[PBEsol] ordered K0.5Na0.5NbO3 (space group Cm): ε(0) = 267.5 [measured: K0.5Na0.5NbO3 (alloy, Amm2): static permittivity = 420 (ceramic, hot-pressed)]